Crystal & Symmetry & Functional & DOS at E$_F$ [per eV per atom] \\
\hline
AsIF3 & Pc & r2SCAN+rVV10 & 0.094 \\
YMg2Al5 & I4/mmm & r2SCAN meta-GGA & 0.36 \\
Sc$_3$Te & Cmcm & r2SCAN meta-GGA & 0.73 \\
Zr$_3$Ta & Cmcm & r2SCAN meta-GGA & 0.83 \\
Tm$_6$Ni$_2$Sn & Immm & r2SCAN meta-GGA & 0.73 \\
La$_2$MoC$_2$ & Pnma & r2SCAN meta-GGA & 0.51 \\
In$_2$Sb$_3$ & R$\bar{3}$m & r2SCAN+rVV10 & 0.38 \\
ScNi4P2 & P42/mnm & r2SCAN meta-GGA & 0.68 \\
Y$_3$RhPd$_2$In$_3$ & P$\bar{6}$2m & r2SCAN meta-GGA & 0.81 \\
Pt$_2$ZnAl$_3$ & Pmc2$_1$ & r2SCAN meta-GGA & 0.17 \\
HfZr$_2$NiRu$_2$Al$_3$ & Amm2 & r2SCAN meta-GGA & 0.60 \\
La$_6$Ni$_3$Ag & P2$_1$/m & r2SCAN meta-GGA & 0.90 \\
LaCuSn3 & Cmmm & r2SCAN meta-GGA & 0.34 \\
PtNb$_8$S$_{20}$ & C2/m & r2SCAN+rVV10 & 0.26 \\
Hg$_2$(H$_2$S)(SH) & P1 & r2SCAN+rVV10 & 0.068 \\
Sc$_2$ZrN$_3$ & P$\bar{3}$m1 & r2SCAN meta-GGA & 0.16 \\